{"formula": "BaCaZn2Pb2", "sg": "P-3m1, trigonal", "xc": "PET-OMAD-S (machine-learned potential)", "elastic constant C44 [GPa]": 25.54, "Poisson's ratio (Voigt–Reuss–Hill average)": 0.230, "aggregate compressional wave velocity V_P [km/s]": 2.977, "polycrystalline transverse sound velocity [km/s]": 1.763, "Θ_D (elastic) [K]": 192.3}
{"formula": "ScIn2YN4", "sg": "R3m", "xc": "MACE-MPA-0 (machine-learned potential)", "elastic constant C44 [GPa]": 78.80, "Poisson's ratio (Voigt–Reuss–Hill average)": 0.258, "aggregate compressional wave velocity V_P [km/s]": 6.566, "polycrystalline transverse sound velocity [km/s]": 3.749, "Θ_D (elastic) [K]": 525.1}
{"formula": "Pb2BiI", "sg": "R-3m, rhombohedral", "xc": "GGA-PBEsol", "elastic constant C44 [GPa]": 27.02, "Poisson's ratio (Voigt–Reuss–Hill average)": 0.283, "aggregate compressional wave velocity V_P [km/s]": 2.577, "polycrystalline transverse sound velocity [km/s]": 1.419, "Θ_D (elastic) [K]": 142.9}
{"formula": "Zn3STe2", "sg": "P-3m1, trigonal", "xc": "PET-OMAD-S (machine-learned potential)", "elastic constant C44 [GPa]": 35.72, "Poisson's ratio (Voigt–Reuss–Hill average)": 0.319, "aggregate compressional wave velocity V_P [km/s]": 4.077, "polycrystalline transverse sound velocity [km/s]": 2.101, "Θ_D (elastic) [K]": 256.9}
{"formula": "BeAg2SnO4", "sg": "I-4", "xc": "MACE-MPA-0 (machine-learned potential)", "elastic constant C44 [GPa]": 13.84, "Poisson's ratio (Voigt–Reuss–Hill average)": 0.412, "aggregate compressional wave velocity V_P [km/s]": 4.299, "polycrystalline transverse sound velocity [km/s]": 1.666, "Θ_D (elastic) [K]": 236.2}
{"formula": "LiTiPdAl", "sg": "F-43m, cubic", "xc": "GGA-PBEsol", "elastic constant C44 [GPa]": 112.6, "Poisson's ratio (Voigt–Reuss–Hill average)": 0.246, "aggregate compressional wave velocity V_P [km/s]": 6.427, "polycrystalline transverse sound velocity [km/s]": 3.731, "Θ_D (elastic) [K]": 510.0}
{"formula": "Tl2Ga2S3Te", "sg": "P3m1, trigonal", "xc": "DFT-LDA", "elastic constant C44 [GPa]": 8.96, "Poisson's ratio (Voigt–Reuss–Hill average)": 0.284}
{"formula": "Cs2Na2OI2", "sg": "I4/mmm", "xc": "GGA-PBEsol", "elastic constant C44 [GPa]": 1.42, "largest normal-mode wavenumber at the simulation cell's Brillouin-zone center [cm-1]": 293.0, "Poisson's ratio (Voigt–Reuss–Hill average)": 0.317}
{"formula": "Mg2LaS3", "sg": "P-3m1, trigonal", "xc": "PET-OMat-S (machine-learned potential)", "elastic constant C44 [GPa]": 45.41, "Poisson's ratio (Voigt–Reuss–Hill average)": 0.270, "aggregate compressional wave velocity V_P [km/s]": 5.679, "polycrystalline transverse sound velocity [km/s]": 3.187, "Θ_D (elastic) [K]": 386.2}
{"formula": "Cu6InSb", "sg": "P-6m2, hexagonal", "xc": "PET-OMat-S (machine-learned potential)", "elastic constant C44 [GPa]": 58.78, "Poisson's ratio (Voigt–Reuss–Hill average)": 0.292, "aggregate compressional wave velocity V_P [km/s]": 4.257, "polycrystalline transverse sound velocity [km/s]": 2.305, "Θ_D (elastic) [K]": 313.4}
{"formula": "Ga2SnSiSe2", "sg": "R3m, rhombohedral", "xc": "rVV10", "elastic constant C44 [GPa]": 11.10, "Poisson's ratio (Voigt–Reuss–Hill average)": 0.283}
{"formula": "HfNb2Mo", "sg": "P4/mmm, tetragonal", "xc": "PET-OMAD-S (machine-learned potential)", "elastic constant C44 [GPa]": 36.64, "Poisson's ratio (Voigt–Reuss–Hill average)": 0.362, "aggregate compressional wave velocity V_P [km/s]": 4.309, "polycrystalline transverse sound velocity [km/s]": 2.004, "Θ_D (elastic) [K]": 257.4}
{"formula": "ZnAg3Zr4Bi4", "sg": "I4mm", "xc": "PET-OMat-S (machine-learned potential)", "elastic constant C44 [GPa]": 30.80, "Poisson's ratio (Voigt–Reuss–Hill average)": 0.324, "aggregate compressional wave velocity V_P [km/s]": 3.252, "polycrystalline transverse sound velocity [km/s]": 1.659, "Θ_D (elastic) [K]": 192.4}
{"formula": "AuCu5Al2", "sg": "I4/mmm", "xc": "MACE-MPA-0 (machine-learned potential)", "elastic constant C44 [GPa]": 76.82, "Poisson's ratio (Voigt–Reuss–Hill average)": 0.346, "aggregate compressional wave velocity V_P [km/s]": 4.722, "polycrystalline transverse sound velocity [km/s]": 2.289, "Θ_D (elastic) [K]": 323.0}
{"formula": "VRh4", "sg": "I4/m, tetragonal", "xc": "PET-OMat-S (machine-learned potential)", "elastic constant C44 [GPa]": 169.3, "Poisson's ratio (Voigt–Reuss–Hill average)": 0.281, "aggregate compressional wave velocity V_P [km/s]": 6.063, "polycrystalline transverse sound velocity [km/s]": 3.349, "Θ_D (elastic) [K]": 462.4}
{"formula": "Na2PtF6", "sg": "Fm-3m, cubic", "xc": "vdW-DF2", "elastic constant C44 [GPa]": 15.39, "Poisson's ratio (Voigt–Reuss–Hill average)": 0.331, "aggregate compressional wave velocity V_P [km/s]": 3.637, "polycrystalline transverse sound velocity [km/s]": 1.829, "Θ_D (elastic) [K]": 251.5}
{"formula": "Pd2PtAl", "sg": "P4/mmm, tetragonal", "xc": "PET-OMAD-S (machine-learned potential)", "elastic constant C44 [GPa]": 90.55, "Poisson's ratio (Voigt–Reuss–Hill average)": 0.344, "aggregate compressional wave velocity V_P [km/s]": 4.756, "polycrystalline transverse sound velocity [km/s]": 2.320, "Θ_D (elastic) [K]": 319.9}
{"formula": "InGaAlAs3", "sg": "P63mc", "xc": "GGA-PBEsol", "elastic constant C44 [GPa]": 27.07, "Poisson's ratio (Voigt–Reuss–Hill average)": 0.277, "H_V (empirical estimate) [GPa]": 5.095, "aggregate compressional wave velocity V_P [km/s]": 4.709, "polycrystalline transverse sound velocity [km/s]": 2.616, "Θ_D (elastic) [K]": 298.7}
{"formula": "LuSbSe", "sg": "I4/mmm, tetragonal", "xc": "GGA-PBEsol", "elastic constant C44 [GPa]": 30.48, "Poisson's ratio (Voigt–Reuss–Hill average)": 0.279, "aggregate compressional wave velocity V_P [km/s]": 3.857, "polycrystalline transverse sound velocity [km/s]": 2.134, "Θ_D (elastic) [K]": 246.5}
{"formula": "Cu3In3SeS5", "sg": "P31m, trigonal", "xc": "PET-OMat-S (machine-learned potential)", "elastic constant C44 [GPa]": 11.61, "Poisson's ratio (Voigt–Reuss–Hill average)": 0.356, "aggregate compressional wave velocity V_P [km/s]": 4.178, "polycrystalline transverse sound velocity [km/s]": 1.978, "Θ_D (elastic) [K]": 234.9}
{"formula": "GaGeO3", "sg": "P-31m, trigonal", "xc": "SevenNet-0 (machine-learned potential)", "elastic constant C44 [GPa]": 21.46, "Poisson's ratio (Voigt–Reuss–Hill average)": 0.332, "aggregate compressional wave velocity V_P [km/s]": 5.737, "polycrystalline transverse sound velocity [km/s]": 2.875, "Θ_D (elastic) [K]": 407.3}
{"formula": "BaPb3O4", "sg": "I4mm", "xc": "GGA-PBEsol", "remark": "doubtful: it relaxed to a cell whose proportions differ from the given one's by over 8%", "elastic constant C44 [GPa]": 15.48}
{"formula": "MgSc2ZrN4", "sg": "I-42m, tetragonal", "xc": "MACE-MPA-0 (machine-learned potential)", "elastic constant C44 [GPa]": 63.79, "Poisson's ratio (Voigt–Reuss–Hill average)": 0.339, "aggregate compressional wave velocity V_P [km/s]": 7.098, "polycrystalline transverse sound velocity [km/s]": 3.505, "Θ_D (elastic) [K]": 477.7}
{"formula": "CaCuN", "sg": "P42/mmc, tetragonal", "xc": "PET-MAD-S 1.6 (machine-learned potential)", "elastic constant C44 [GPa]": 41.32, "Poisson's ratio (Voigt–Reuss–Hill average)": 0.275, "aggregate compressional wave velocity V_P [km/s]": 6.248, "polycrystalline transverse sound velocity [km/s]": 3.482, "Θ_D (elastic) [K]": 465.9}